SnCr₆Si (Pm-3)
functional: r2SCAN+rVV10
calculated VBM–CBM gap: 0.00 eV

Ir₅Ru (Cmmm), (100) surface, 5.7 Å thick film
functional: r2SCAN+SOC
calculated VBM–CBM gap: 0.00 eV